Relaxed structures from a DFT study of the Ga vacancy at the Ga core of the 30° Shockley partial in GaSb (F-43m)

They can include metastable forms and reference structures, such as a clean host or a free molecule. Learned potentials proposed many of the starting structures, and made any amorphous part.

The defect in the dipole's cell (Ga287Sb288, charge -2, net moment 0.8 μB), relaxed in r2SCAN:
575
Lattice="23.1983 -21.2788 1.0439 21.9976 21.2788 -0.9209 0 0 17.3492" pbc="T T T"
Sb 13.516 10.184 -0.386
Ga 16.037 11.073 -0.257
Ga 31.081 11.056 -0.314
Sb 18.609 6.637 -0.191
Sb 26.139 6.618 -0.151
Ga 21.119 7.512 -0.154
Ga 28.634 7.502 -0.207
Sb 21.088 10.168 -0.177
Sb 28.595 10.153 -0.22
Ga 23.595 11.045 -0.168
Sb 16.057 13.741 -0.248
Ga 18.581 14.612 -0.162
Ga 26.092 14.586 -0.168
Sb 23.718 3.082 -0.057
Ga 18.68 3.982 -0.109
Ga 26.212 3.963 -0.081
Sb 23.592 13.703 -0.141
Sb 26.118 17.242 -0.094
Sb 18.641 17.271 -0.092
Ga 21.163 18.16 -0.049
Sb 21.357 -0.45 0.086
Ga 16.467 0.45 0.073
Ga 23.852 0.429 0.07
Sb 19.007 -3.986 0.234
Ga 21.503 -3.102 0.203
Sb 14.023 -0.483 0.165
Ga 14.04 -3.144 0.313
Ga 29.056 -3.106 0.281
Sb 31.689 -7.505 0.44
Sb 34.211 -3.878 0.44
Ga 11.61 -6.826 0.501
Ga 34.205 -6.554 0.546
Sb 11.628 -4.212 0.51
Sb 9.08 -7.589 0.637
Ga 6.606 -3.133 0.767
Ga 36.75 -3.015 0.895
Sb 6.647 -0.457 0.925
Ga 4.21 0.478 1.026
Sb 44.532 -0.448 1.132
Ga 42.031 0.447 1.152
Sb 36.889 -0.359 1.3
Sb 4.559 3.118 1.282
Ga 7.115 3.985 1.355
Sb 7.178 6.647 1.47
Ga 37.292 4.036 1.581
Sb 37.343 6.682 1.641
Ga 9.716 7.502 1.688
Sb 12.365 3.041 1.838
Sb 34.798 3.229 1.803
Ga 32.357 7.573 1.809
Sb 32.339 10.21 1.837
Ga 12.255 11.101 1.758
Sb 14.812 6.635 1.868
Sb 17.31 10.181 1.925
Sb 10.364 -0.672 2.009
Ga 14.869 3.974 1.967
Ga 29.962 3.972 2.015
Sb 22.381 6.624 2.026
Sb 29.889 6.632 1.957
Ga 17.33 7.521 1.959
Ga 24.884 7.5 2.018
Sb 24.845 10.155 1.998
Ga 27.344 11.035 1.958
Ga 19.826 11.058 1.987
Sb 19.836 13.717 2.009
Sb 27.332 13.687 1.983
Ga 22.347 14.599 2.035
Sb 19.953 3.091 2.085
Sb 27.473 3.086 2.096
Ga 22.455 3.969 2.1
Sb 22.395 17.256 2.111
Ga 24.902 18.151 2.099
Sb 32.476 -0.439 2.183
Ga 27.608 0.432 2.226
Sb 20.238 -18.172 2.346
Ga 22.744 -17.274 2.322
Sb 25.123 -0.457 2.251
Sb 17.623 -0.447 2.302
Ga 12.738 0.438 2.28
Ga 20.114 0.443 2.26
Sb 22.822 -14.617 2.414
Ga 25.334 -13.731 2.431
Ga 22.827 -6.644 2.445
Sb 22.769 -3.99 2.382
Ga 17.758 -3.1 2.404
Ga 25.271 -3.11 2.392
Ga 17.834 -13.715 2.48
Sb 17.847 -11.063 2.515
Sb 25.363 -11.072 2.468
Ga 20.344 -10.18 2.468
Ga 27.879 -10.191 2.518
Sb 20.326 -7.526 2.458
Sb 27.874 -7.532 2.497
Ga 15.315 -6.659 2.54
Sb 15.277 -4.006 2.491
Sb 30.354 -3.981 2.491
Ga 32.866 -3.047 2.548
Ga 30.39 -6.638 2.581
Ga 10.336 -3.26 2.616
Ga 34.782 0.706 2.624
Sb 32.941 -11.098 2.683
Ga 12.847 -10.214 2.661
Sb 12.834 -7.573 2.696
Sb 35.475 -7.501 2.743
Ga 7.827 -6.717 2.824
Sb 7.841 -4.074 2.882
Ga 38.005 -6.643 2.962
Sb 38.056 -3.982 3.029
Ga 8.1 0.453 2.99
Ga 40.602 -3.122 3.137
Sb 3.033 -0.458 3.191
Ga 0.554 0.454 3.231
Sb 40.867 -0.465 3.344
Ga 38.398 0.405 3.392
Sb 8.425 3.07 3.511
Sb 38.527 3.09 3.696
Ga 36.11 7.557 3.831
Ga 10.995 3.882 3.93
Sb 10.993 6.573 3.889
Ga 33.632 4.167 3.984
Sb 33.589 6.776 3.986
Ga 13.513 7.501 4.011
Sb 13.518 10.179 3.953
Ga 31.092 11.061 4.028
Sb 18.602 6.632 4.147
Ga 28.64 7.513 4.128
Sb 28.599 10.166 4.119
Ga 16.04 11.06 4.084
Sb 16.062 13.725 4.099
Sb 16.158 3.092 4.181
Sb 31.215 3.089 4.182
Ga 18.672 3.974 4.233
Sb 26.146 6.622 4.189
Ga 21.114 7.51 4.185
Sb 21.087 10.168 4.159
Ga 23.595 11.049 4.169
Sb 23.601 13.708 4.194
Ga 18.584 14.598 4.184
Ga 26.105 14.594 4.168
Sb 26.151 17.254 4.24
Sb 23.725 3.086 4.283
Ga 26.218 3.966 4.257
Sb 18.639 17.255 4.263
Ga 21.157 18.15 4.297
Sb 28.819 -0.455 4.44
Sb 21.402 -0.45 4.424
Ga 16.303 0.448 4.441
Ga 23.888 0.435 4.416
Ga 31.293 0.409 4.382
Sb 23.987 -18.164 4.48
Ga 19.009 -17.273 4.539
Ga 26.509 -17.266 4.502
Ga 21.514 -3.103 4.544
Sb 19.077 -14.615 4.627
Sb 26.59 -14.609 4.601
Ga 21.576 -13.726 4.594
Sb 21.596 -11.068 4.632
Ga 24.102 -10.185 4.633
Sb 24.088 -7.528 4.622
Ga 19.076 -6.644 4.63
Sb 19.021 -3.991 4.571
Sb 26.547 -3.996 4.582
Ga 29.056 -3.103 4.625
Sb 13.801 -0.477 4.557
Ga 29.116 -13.728 4.673
Sb 29.154 -11.063 4.699
Ga 16.603 -10.182 4.696
Sb 16.583 -7.533 4.693
Ga 26.599 -6.651 4.652
Ga 14.013 -3.124 4.655
Sb 14.118 -11.087 4.791
Ga 31.681 -10.178 4.826
Sb 31.698 -7.502 4.772
Sb 34.245 -3.88 4.781
Ga 11.546 -6.647 4.85
Ga 34.22 -6.564 4.876
Sb 11.523 -3.978 4.864
Sb 9.071 -7.571 4.981
Ga 6.664 -3.147 5.099
Ga 34.897 0.704 5.147
Ga 36.82 -3.086 5.212
Sb 6.901 -0.48 5.203
Ga 4.397 0.451 5.319
Sb 44.521 -0.46 5.511
Sb 37.197 -0.46 5.595
Ga 42.053 0.452 5.56
Sb 4.582 3.108 5.61
Ga 7.125 3.977 5.675
Sb 7.187 6.642 5.796
Ga 37.35 4.066 5.889
Sb 37.365 6.702 5.978
Ga 9.722 7.5 6.019
Sb 34.885 3.199 6.075
Ga 12.255 11.099 6.094
Sb 12.325 3.026 6.193
Sb 14.8 6.62 6.212
Ga 32.357 7.577 6.186
Sb 32.34 10.212 6.191
Ga 14.847 3.954 6.314
Ga 29.959 3.975 6.334
Sb 29.888 6.634 6.296
Ga 17.321 7.509 6.299
Sb 17.309 10.171 6.266
Sb 24.842 10.155 6.336
Ga 19.825 11.05 6.325
Ga 27.341 11.031 6.299
Sb 27.324 13.682 6.328
Sb 19.957 3.093 6.421
Sb 27.474 3.085 6.439
Ga 22.458 3.971 6.438
Sb 22.381 6.625 6.363
Ga 24.884 7.5 6.355
Sb 19.841 13.708 6.35
Ga 22.352 14.596 6.371
Sb 22.405 17.254 6.447
Ga 24.912 18.156 6.428
Sb 32.781 -0.369 6.482
Sb 17.651 -0.453 6.577
Sb 25.127 -0.455 6.618
Ga 20.134 0.444 6.566
Ga 27.614 0.432 6.609
Sb 20.246 -18.163 6.689
Ga 22.751 -17.265 6.664
Sb 22.776 -3.986 6.726
Ga 17.759 -3.105 6.729
Ga 25.281 -3.108 6.736
Sb 22.825 -14.609 6.754
Ga 17.857 -13.704 6.814
Ga 25.335 -13.717 6.77
Sb 25.369 -11.059 6.805
Ga 20.352 -10.174 6.809
Sb 20.329 -7.521 6.802
Sb 27.89 -7.516 6.834
Ga 22.831 -6.64 6.787
Sb 15.278 -4.012 6.81
Sb 30.384 -3.956 6.823
Ga 12.574 0.427 6.777
Sb 17.855 -11.055 6.856
Ga 27.887 -10.178 6.857
Ga 15.321 -6.664 6.864
Ga 30.411 -6.621 6.915
Ga 32.899 -3.012 6.871
Sb 32.942 -11.099 7.02
Ga 12.851 -10.224 6.96
Sb 12.838 -7.583 6.959
Sb 35.473 -7.502 7.085
Ga 10.303 -3.253 7.141
Ga 7.818 -6.727 7.177
Ga 38.008 -6.663 7.311
Sb 7.815 -4.087 7.259
Sb 38.06 -4.004 7.391
Ga 40.599 -3.124 7.49
Sb 3.094 -0.452 7.467
Ga 0.616 0.456 7.541
Ga 7.926 0.478 7.493
Sb 40.832 -0.46 7.728
Sb 10.287 -0.662 7.753
Ga 38.375 0.49 7.783
Sb 8.385 3.089 7.865
Sb 38.531 3.141 8.042
Sb 10.983 6.58 8.231
Ga 36.121 7.568 8.175
Ga 10.972 3.892 8.281
Ga 33.655 4.029 8.293
Sb 33.633 6.681 8.312
Ga 13.506 7.505 8.35
Sb 13.515 10.183 8.291
Ga 16.041 11.057 8.424
Ga 31.082 11.051 8.378
Sb 16.066 13.72 8.446
Sb 16.175 3.088 8.515
Sb 31.201 3.116 8.525
Sb 18.606 6.639 8.486
Sb 26.139 6.618 8.529
Ga 21.117 7.513 8.523
Ga 28.635 7.498 8.473
Sb 21.085 10.169 8.501
Sb 28.595 10.151 8.457
Ga 23.592 11.047 8.508
Sb 23.59 13.704 8.537
Ga 18.588 14.598 8.521
Ga 26.09 14.588 8.509
Sb 23.722 3.082 8.622
Ga 18.677 3.984 8.567
Ga 26.218 3.963 8.601
Sb 26.115 17.244 8.584
Sb 18.651 17.256 8.606
Ga 21.172 18.153 8.635
Ga 16.46 0.45 8.749
Ga 31.477 0.474 8.668
Sb 23.998 -18.162 8.816
Ga 26.519 -17.266 8.832
Sb 14.017 -0.484 8.839
Sb 21.366 -0.447 8.773
Sb 28.968 -0.445 8.757
Ga 23.865 0.43 8.772
Ga 19.032 -17.266 8.888
Sb 26.596 -14.608 8.931
Ga 21.583 -13.721 8.935
Sb 19.009 -3.985 8.91
Sb 26.573 -3.981 8.92
Ga 21.505 -3.1 8.881
Sb 19.083 -14.608 8.97
Ga 29.123 -13.736 9.005
Sb 21.605 -11.063 8.971
Sb 29.156 -11.068 9.035
Ga 16.596 -10.183 9.036
Ga 24.111 -10.178 8.973
Sb 16.569 -7.531 9.033
Sb 24.103 -7.52 8.958
Ga 19.064 -6.639 8.969
Ga 26.615 -6.638 8.989
Ga 14.037 -3.144 8.988
Ga 29.092 -3.1 8.969
Sb 14.098 -11.062 9.13
Sb 31.694 -7.502 9.113
Sb 34.222 -3.884 9.123
Ga 31.68 -10.18 9.163
Ga 11.608 -6.825 9.176
Ga 34.215 -6.57 9.22
Sb 11.625 -4.212 9.184
Sb 9.08 -7.592 9.32
Ga 6.604 -3.131 9.445
Ga 36.784 -3.112 9.557
Sb 6.641 -0.455 9.605
Ga 4.203 0.478 9.709
Sb 44.584 -0.459 9.838
Sb 37.148 -0.468 9.93
Ga 42.106 0.449 9.9
Sb 4.556 3.119 9.959
Ga 7.112 3.985 10.03
Sb 7.176 6.646 10.146
Ga 37.38 4.055 10.277
Sb 37.366 6.697 10.324
Ga 9.714 7.502 10.363
Ga 12.251 11.104 10.433
Ga 34.91 0.694 10.544
Sb 12.363 3.042 10.513
Sb 34.869 3.296 10.526
Sb 14.81 6.636 10.544
Ga 32.383 7.529 10.513
Sb 32.35 10.178 10.518
Ga 14.866 3.975 10.643
Sb 29.898 6.627 10.635
Ga 17.328 7.521 10.638
Sb 17.308 10.181 10.61
Ga 27.343 11.034 10.633
Sb 10.361 -0.671 10.681
Ga 29.968 3.971 10.72
Sb 22.378 6.625 10.701
Ga 24.881 7.502 10.695
Sb 24.844 10.156 10.673
Ga 19.824 11.057 10.666
Sb 19.835 13.715 10.696
Sb 27.331 13.686 10.658
Ga 22.345 14.597 10.716
Sb 19.951 3.092 10.759
Sb 27.484 3.079 10.774
Ga 22.453 3.971 10.775
Sb 22.395 17.254 10.798
Ga 24.901 18.151 10.78
Sb 25.189 -0.449 10.931
Ga 20.105 0.443 10.934
Ga 27.705 0.428 10.932
Sb 20.252 -18.164 11.04
Ga 22.755 -17.268 11.004
Sb 17.616 -0.448 10.975
Sb 32.614 -0.436 10.984
Ga 12.733 0.438 10.954
Sb 22.829 -14.611 11.094
Ga 25.34 -13.724 11.107
Sb 25.37 -11.065 11.143
Ga 20.353 -10.173 11.143
Sb 20.333 -7.52 11.132
Ga 22.836 -6.636 11.119
Sb 22.782 -3.982 11.055
Ga 17.756 -3.102 11.078
Ga 25.288 -3.103 11.068
Ga 17.857 -13.705 11.159
Sb 17.856 -11.056 11.191
Ga 27.886 -10.182 11.194
Sb 27.886 -7.521 11.173
Ga 15.314 -6.662 11.214
Sb 15.274 -4.009 11.164
Sb 30.383 -3.967 11.179
Ga 12.848 -10.22 11.334
Ga 30.405 -6.63 11.261
Ga 10.335 -3.259 11.291
Ga 32.923 -3.088 11.278
Sb 32.938 -11.098 11.36
Sb 12.833 -7.578 11.368
Sb 35.467 -7.496 11.432
Ga 7.825 -6.715 11.501
Ga 38.001 -6.649 11.647
Sb 7.84 -4.073 11.558
Sb 38.038 -3.993 11.744
Ga 8.1 0.455 11.665
Ga 40.582 -3.124 11.818
Sb 3.039 -0.46 11.884
Ga 0.563 0.453 11.944
Sb 40.834 -0.464 12.034
Ga 38.358 0.414 12.233
Sb 8.425 3.071 12.185
Sb 38.523 3.108 12.431
Ga 36.116 7.555 12.521
Ga 10.994 3.883 12.605
Sb 10.992 6.575 12.564
Sb 13.514 10.184 12.629
Sb 33.624 6.693 12.677
Ga 13.512 7.505 12.686
Ga 31.096 11.051 12.7
Ga 33.679 4.059 12.833
Sb 18.601 6.631 12.824
Ga 28.643 7.51 12.808
Sb 21.087 10.167 12.837
Sb 28.601 10.162 12.79
Ga 23.594 11.049 12.845
Ga 16.034 11.071 12.766
Sb 16.05 13.738 12.79
Ga 26.106 14.593 12.844
Sb 16.157 3.092 12.854
Sb 31.219 3.096 12.884
Ga 18.671 3.974 12.907
Ga 26.22 3.965 12.934
Sb 26.147 6.621 12.86
Ga 21.112 7.51 12.861
Sb 23.601 13.707 12.871
Ga 18.573 14.609 12.864
Sb 18.62 17.267 12.95
Sb 26.154 17.253 12.916
Sb 23.726 3.085 12.951
Ga 21.142 18.153 12.977
Sb 21.405 -0.451 13.086
Sb 28.968 -0.438 13.139
Ga 16.298 0.447 13.114
Ga 23.893 0.433 13.071
Sb 23.987 -18.164 13.165
Ga 19.004 -17.268 13.232
Ga 26.508 -17.266 13.182
Sb 19.022 -3.992 13.243
Ga 21.515 -3.103 13.214
Sb 13.798 -0.479 13.231
Sb 19.08 -14.61 13.313
Sb 26.589 -14.609 13.279
Ga 21.577 -13.722 13.273
Ga 29.114 -13.729 13.349
Sb 21.599 -11.063 13.309
Ga 24.106 -10.179 13.309
Sb 24.096 -7.522 13.296
Ga 19.076 -6.644 13.303
Ga 26.608 -6.641 13.328
Sb 26.565 -3.983 13.255
Ga 14.012 -3.125 13.329
Ga 29.079 -3.094 13.319
Ga 31.487 0.454 13.269
Sb 29.152 -11.065 13.376
Ga 16.603 -10.185 13.373
Sb 16.583 -7.536 13.366
Sb 14.116 -11.09 13.464
Ga 31.677 -10.179 13.502
Sb 31.691 -7.505 13.456
Ga 11.546 -6.65 13.523
Sb 11.523 -3.98 13.537
Sb 34.243 -3.877 13.522
Ga 34.202 -6.549 13.564
Sb 9.073 -7.579 13.652
Ga 6.665 -3.145 13.774
Ga 36.798 -2.923 13.871
Sb 6.91 -0.479 13.881
Ga 4.408 0.451 14.001
Sb 36.651 -0.261 14.105
Sb 44.478 -0.457 14.203
Ga 41.988 0.441 14.272
Sb 4.585 3.109 14.286
Ga 7.128 3.978 14.351
Sb 7.188 6.643 14.471
Ga 37.2 4.061 14.597
Sb 37.347 6.696 14.668
Ga 9.722 7.503 14.694
Sb 34.87 2.872 14.825
Ga 12.253 11.107 14.771
Sb 12.327 3.026 14.867
Sb 14.8 6.622 14.886
Ga 32.372 7.555 14.859
Sb 17.307 10.174 14.941
Sb 32.344 10.195 14.856
Ga 14.848 3.955 14.988
Ga 29.957 3.976 15.045
Sb 22.382 6.624 15.034
Sb 29.891 6.632 14.97
Ga 17.32 7.512 14.975
Ga 24.884 7.499 15.027
Sb 24.844 10.153 15.009
Ga 27.343 11.03 14.97
Ga 19.824 11.053 15
Sb 19.839 13.712 15.023
Sb 27.326 13.68 15.001
Ga 22.35 14.597 15.046
Sb 19.957 3.091 15.092
Sb 27.471 3.082 15.109
Ga 22.458 3.969 15.108
Sb 22.403 17.255 15.119
Ga 24.91 18.156 15.101
Sb 17.65 -0.454 15.246
Ga 20.133 0.442 15.229
Ga 27.611 0.425 15.248
Ga 22.738 -17.271 15.346
Sb 25.123 -0.458 15.265
Sb 33.02 -0.265 15.349
Sb 20.233 -18.171 15.379
Sb 22.818 -14.614 15.433
Ga 25.328 -13.723 15.447
Sb 22.773 -3.988 15.396
Ga 17.759 -3.106 15.401
Ga 25.276 -3.11 15.404
Ga 17.837 -13.71 15.496
Sb 17.85 -11.059 15.533
Sb 25.362 -11.066 15.481
Ga 20.346 -10.175 15.484
Ga 27.878 -10.183 15.533
Sb 20.327 -7.522 15.475
Sb 27.881 -7.524 15.512
Ga 15.321 -6.666 15.538
Ga 22.829 -6.642 15.459
Sb 15.279 -4.013 15.483
Sb 30.382 -3.966 15.509
Ga 12.578 0.427 15.453
Ga 12.849 -10.226 15.635
Sb 12.838 -7.585 15.632
Ga 30.397 -6.623 15.596
Ga 32.855 -2.91 15.576
Sb 32.941 -11.097 15.696
Sb 35.463 -7.495 15.763
Ga 7.82 -6.727 15.845
Ga 10.307 -3.254 15.815
Sb 7.818 -4.087 15.93
Ga 37.98 -6.599 15.982
Sb 38.011 -3.93 16.055
Sb 3.09 -0.453 16.139
Ga 40.553 -3.089 16.161
Ga 0.609 0.452 16.21
Ga 7.936 0.479 16.168
Ga 38.043 0.483 16.338
Sb 10.293 -0.664 16.43
Sb 40.608 -0.419 16.378
Sb 8.389 3.091 16.54
Sb 38.467 3.126 16.708
Ga 33.671 4.013 16.887
Sb 10.985 6.581 16.905
Ga 36.091 7.572 16.851
Ga 10.975 3.894 16.955
Sb 33.613 6.667 17
Ga 13.508 7.507 17.024
Ga 31.349 0.414 17.248
Sb 16.177 3.088 17.189
Sb 31.203 3.091 17.201
Sb 28.866 -0.458 17.428
Sb 23.998 -18.165 17.49
Ga 26.518 -17.268 17.506
Ga 18.974 -17.284 17.56
Sb 19.063 -14.623 17.646
Sb 26.594 -14.611 17.606
Ga 21.563 -13.732 17.61
Sb 21.593 -11.073 17.646
Ga 24.099 -10.188 17.648
Sb 24.089 -7.532 17.633
Ga 19.062 -6.64 17.643
Sb 26.548 -3.996 17.594
Ga 29.121 -13.738 17.679
Sb 29.154 -11.071 17.709
Ga 16.589 -10.183 17.711
Sb 16.567 -7.531 17.708
Ga 26.598 -6.651 17.663
Sb 14.092 -11.058 17.809
Ga 31.677 -10.179 17.838
